Simulation summary

hexagonal Li3As (space group P63/mmc), point defect Li_i[0], 24-atom cell
functional: r²SCAN
remark: doubtful: the moment doesn't fit the electron count, so bands are partly filled on this k-mesh
net spin moment of the cell: 0.852 μB
largest spin moment on one atom: 0.011 μB

rhombohedral MgZr3Rh4 (space group R-3m), (11-20) facet, 9.1 Å film
functional: r²SCAN
surface energy: 1.54 J/m2

tetragonal YRhBi2 (space group P4/nmm)
functional: r²SCAN
lattice constant a: 4.562 Å
lattice constant c: 9.492 Å
density: 10.25 g/cm³
mean distance to the nearest neighbour: 2.970 Å
shortest distance between two atoms: 2.759 Å

orthorhombic CuZn3Ga (space group Cmcm), (100) facet, 8.6 Å film
functional: GGA-PBEsol
work function: 4.62 eV

monoclinic Pb4Sn3S6Se (space group Cm), point defect Au_Pb (site 1 of 4), 1 in 12
functional: MACE-MPA-0 (machine-learned potential)
substitution energy: 1.34 eV

hexagonal BaCuSb (space group P63/mmc), (11-20) facet, 4.5 Å film
functional: r2SCAN+D3(BJ)
surface energy: 0.79 J/m2

trigonal Ti2Sn3S8Se2 (space group P3m1), point defect V_S[0] (site 2 of 8), 45-atom cell
functional: r2SCAN+D3(BJ)
computed gap between filled and empty levels: 0.188 eV
computed widest gap near the Fermi level: 0.206 eV

trigonal Zn5HgSe4Te2 (space group P31m)
functional: MACE-MPA-0 (machine-learned potential)
volume: 26.7 Å³/atom

tetragonal YRhAl5 (space group P4/mmm), point defect V_Al[0] (12-fold site), 56-atom cell
functional: r²SCAN
density of states within about 0.4 eV of the Fermi level: 0.271 states/eV per atom

V2Se3, 2D form
functional: r²SCAN
computed gap between filled and empty levels: 0.000 eV

hexagonal MnFeSi (space group P-62m), (10-10) facet, 21.8 Å film
functional: PET-OMat-S (machine-learned potential)
surface energy: 2.32 J/m2

cubic Pt7Ni (space group Fm-3m), point defect Ag_Ni, 1 in 4
functional: HSE06
remark: doubtful: the cells may be in different spin or electronic states, so their differences needn't come from the stated change
substitution energy: -0.43 eV

Sb4SeTe5 (space group P2/m)
functional: r2SCAN+D3(BJ)
median energy of the optical transitions: 1.792 eV

trigonal ZrSn3S7Se (space group P3m1), point defect V_Sn[0] (site 2 of 3), 36-atom cell
functional: DD-RSH-CAM
computed gap between filled and empty levels: 0.800 eV

UPdCu4 (space group F-43m)
functional: r²SCAN
lattice constant a: 6.975 Å

tetragonal Mg2NdSi2 (space group P4/mmm)
functional: GGA-PBEsol
volume: 20.4 Å³/atom

LaNiSb (space group P63/mmc), Si substituting for Sb, 1 in 8
functional: GGA-PBEsol
density of states within about 0.4 eV of the Fermi level: 0.618 states/eV per atom

TiPt2S2Se4 (space group P-3m1), neutral Ti-on-Pt antisite, 36-atom cell
functional: vdW-DF2
remark: doubtful: the average over energy may be far from the value at the Fermi level itself, and can even change the other way
density of states within about 0.4 eV of the Fermi level: 0.386 states/eV per atom

RuCo2Cu (space group P4/mmm), Fe substituting for Cu, 1 in 8
functional: GGA-PBEsol
remark: doubtful
substitution energy: -0.43 eV

rhombohedral Ag8SF6 (space group R-3), point defect O_F, 1 in 12
functional: GGA-PBEsol
substitution energy: 2.10 eV

TaRu5Si4 (space group P4/mmm), (110) surface, 6.2 Å film
functional: r²SCAN
surface energy: 2.08 J/m2

trigonal YCuSe2 (space group P3m1), (11-20) facet, 8.1 Å film
functional: HSE06
computed band gap: 2.53 eV

SnZnTe2, 2D form
functional: HLE16
remark: doubtful
electron affinity: 5.57 eV

tetragonal Zn5S2Te3 (space group I-4m2)
functional: HSE12s
computed smallest direct gap: 2.170 eV
hole mass (harmonic mean over directions): 0.323 m_e